| formula | functional | remark | energy change of the surface reaction, each species adsorbed on its own [eV] |
|---|---|---|---|
| the reaction H2* + I* → HI* + H* on Mo(110) | RPBE//rev-vdW-DF2 | not checked against measurements | 1.42 |
| the reaction CH2* → CH* + H* on Ir(111) | rev-vdW-DF2 | not checked against measurements | -0.74 |